First-principles data

interstitial O near the a-Hf0.5Zr0.5O2/a-SiO2 interface, depth of 5.8 Å in amorphous Hf0.5Zr0.5O2 from interface 2, 2 O neighbor(s) in charge state +2, 1 Hf and 2 Zr neighbor(s) in charge state -2; TASK (remark: one site in one model; the glass itself may hold the carrier; the defect moves or rebonds away from this site; not converged with the cell's size; its depth differs with its charge; the same calculation in HSE06 missed its lab check); (0/-2) charge transition level above the VBM of amorphous Hf0.5Zr0.5O2: 0.93 eV